Formula; Symmetry; Method; Result
monoclinic Sr8NiAu2; C2/m, no. 12; r²SCAN; "resistivity–mean free path product along the worst axis 52.0 ×10⁻¹⁶ Ω m²; transport spin polarization 15 %"
monoclinic Ti4Nb2Mn; C2/m, no. 12; r²SCAN; resistivity–mean free path product along the worst axis 21.3 ×10⁻¹⁶ Ω m²
rhombohedral CaMgAu4Zn2; R-3m, no. 166; r²SCAN; resistivity–mean free path product along the worst axis 19.9 ×10⁻¹⁶ Ω m²
ZrTa3Ru4; Pmmm; r²SCAN; "resistivity–mean free path product along the worst axis 14.9 ×10⁻¹⁶ Ω m²; transport spin polarization 7 %"
tetragonal LaMn2Si2; I4/mmm, no. 139; r²SCAN; resistivity–mean free path product along the worst axis 27.2 ×10⁻¹⁶ Ω m²
PtAuZn; Amm2; r²SCAN; resistivity–mean free path product along the worst axis 22.8 ×10⁻¹⁶ Ω m²
monoclinic Ti4Nb2C3As3; C2/c, no. 15; r²SCAN; resistivity–mean free path product along the worst axis 32.3 ×10⁻¹⁶ Ω m²
monoclinic Pd8SnBi2; C2/m, no. 12; r²SCAN; resistivity–mean free path product along the worst axis 18.1 ×10⁻¹⁶ Ω m²
orthorhombic Nb6Mo5Ir; Immm, no. 71; r²SCAN; resistivity–mean free path product along the worst axis 10.7 ×10⁻¹⁶ Ω m²
orthorhombic TiMnAl; Amm2, no. 38; r²SCAN; "resistivity–mean free path product along the worst axis 26.6 ×10⁻¹⁶ Ω m²; transport spin polarization 31 %"
trigonal BaPdAsO6; P312, no. 149; r²SCAN; "resistivity–mean free path product along the worst axis 237 ×10⁻¹⁶ Ω m²; transport spin polarization -98 %"
tetragonal Cu2Au2Sn; P4/mbm, no. 127; r²SCAN; resistivity–mean free path product along the worst axis 12.0 ×10⁻¹⁶ Ω m²
tetragonal La2ScAg3Sn4; P-4m2, no. 115; r²SCAN; resistivity–mean free path product along the worst axis 149 ×10⁻¹⁶ Ω m²
tetragonal YCuSn2; P4/nmm, no. 129; r²SCAN; resistivity–mean free path product along the worst axis 34.9 ×10⁻¹⁶ Ω m²
hexagonal NdZnSn; P63/mmc, no. 194; r²SCAN; resistivity–mean free path product along the worst axis 104 ×10⁻¹⁶ Ω m²
Ba2Ir2In; C2/c; r²SCAN; resistivity–mean free path product along the worst axis 48.7 ×10⁻¹⁶ Ω m²